We ran r²SCAN+U on MnGe2O6 [P4_2/mnm, #136] and found that its compression modulus is 251 GPa.
We ran r²SCAN+rVV10 on the (12-30) surface of TlMo3Te3 [P63/m] and found that its surface energy γ is 0.3 J m⁻².